## spinel Fe2ZnO4, temperature: 300
DFT-r2SCAN results
remark: without scattering by spins
highest principal lattice thermal conductivity (LTC) at 300 K from an r2SCAN phonon BTE calculation: 15.03 W/m-K
isotopically pure average lattice thermal conductivity at 300 K (r2SCAN, BTE): 15.14 W/m-K
a-axis lattice thermal conductivity at 300 K (r2SCAN, phonon BTE): 15.03 W/m-K
lattice thermal cond. κ_latt ∥ b (T = 300 K, r2SCAN, Boltzmann eq.): 15.03 W/m-K
r2SCAN BTE lattice thermal conductivity along c at 300 K: 15.03 W/m-K
measured: thermal conductivity 0.0406 W/(cm K) (ceramic, 293 K, sintered at 1300 C)

## Y6TeO12 (R-3, No. 148)
r²SCAN's bands fitted to HSE06's (with spin-orbit coupling) results
band gap used in the calculation (HSE06 with spin-orbit coupling): 4.75 eV

## In2O3 (Pbcn)
DFT-r2SCAN results
modulus of rigidity: 75 GPa
Young's modulus E: 198 GPa
measured: In2O3 (phase not stated): Young's modulus 160.03 GPa (film, 298 K, crystallised by plasma bombardment at -800 V bias, on glass, 30 nm indentation depth, nanoindentation)

## Nb3NaO8 (P21/c, No. 14)
DFT-r2SCAN results
highest principal lattice thermal conductivity (LTC) at 300 K from an r2SCAN phonon BTE calculation: 4.19 W/m-K

## LiSr3SbO6 (R-3c)
DFT-HSE06 results
theoretical bandgap: 5.11 eV

## Nb5Sr5O17 (Pnnm, No. 58)
DFT-r2SCAN results
modulus of rigidity: 66 GPa
Young's modulus E: 167 GPa

## ordered Sn0.125Si0.875 (P-43m, No. 215)
r²SCAN+rVV10 results
magnetization M: 0.00 μ_B/atom

## ordered Mg0.25Cd0.75Se (P-43m, No. 215)
a thermal average over PBEsol's bands (fitted to HSE06's, with spin-orbit coupling) results
m*h,cond (HSE06 bands): 0.889 m₀

## TiZrC (Imma, No. 74)
DFT-PBEsol results
formation energy: -0.68 eV/atom

## alpha-Sr2VO4 (I4/mmm)
r²SCAN+U results
magnetization M: 0.00 μ_B/atom

## Al3CuRu2 (P-3m1, No. 164)
DFT-r2SCAN results
principal plasma energy ratio ħω_p,mid/ħω_p,max: 1
total solar absorptance of a smooth, flat surface: 45 %
luminous transmittance in daylight (200 nm film): 0.00 %
plasmonic quality factor −ε1/ε2 at 555 nm: 0.07
optical reflectivity at a wavelength of 555 nm: 52 %
reflectivity difference ΔR between polarisations at λ = 555 nm: 0 points

## Cu2GaAlS4 (I-4)
strained cells' stresses (r²SCAN+rVV10) results
longitudinal modulus used as AMSET input: 142 GPa